First-principles data

r2SCAN gives $\mathrm{Vac_{O}}^{×}$ in lithium metaaluminate [Fd-3m, no. 227] (O-rich) an E$_f$ of 7.36 eV.